DFT results

Crystal  Space group  Case  Functional  Theoretical electronic band gap [eV]
Zn₅S₂Te₃(100) slab  I-4m2  4.1 Å film  HSE  2.58
Mo₄W₃Ta₄  C2/m  -  HSE  0.00
WSTe  R3m  2D form, 1 layer  HISS  1.97
La3Rh2In3  C2/m  (010) surface, 7.2 Å film  r²SCAN  0.00
Ga₂CuPd₃(010) slab  Ibam  19.7 Å film  HSE  0.00
ZnMgSi₂O₆  C2/c  -  HSE  6.00
Sn₄Ir₄Ca₃(001) slab  I-43m  8.0 Å film  GGA-PBEsol  0.00
Au₈Ge  I4/mmm  -  HSE03  0.00